Calculated properties

At the RPA@r²SCAN level, PbO in F-43m shows a formation energy of -0.92 eV/atom. Experimentally, PbO (litharge, P4/nmm) has a formation enthalpy of -219 kJ/mol (298 K).

At the PET-OMAD-S (machine-learned potential) level, Ag7Mg in #69 shows a formation energy of -0.08 eV/atom.

At the PBEsol+D3(BJ) level, Ag6BiPS6 in #146 shows a formation energy of -0.21 eV/atom.

At the DFT (PBEsol) level, Rh2CuNiAl2 in #63 shows a formation energy of -0.24 eV/atom.

At the DFT (r2SCAN) level, SrOsFeO6 in P-31m (remark: not the ground state; doubtful: it includes the strain energy of another functional's geometry) shows a formation energy of -1.64 eV/atom.

According to DFT (PBEsol), Ru7IrNi2 in #156 has a formation energy of 0.05 eV/atom.

According to r²SCAN+D3(BJ), In3PAs2 in #119 has a formation energy of -0.37 eV/atom.

According to MACE-MPA-0 (machine-learned potential), HfPdAgAl in #216 has a formation energy of -0.48 eV/atom.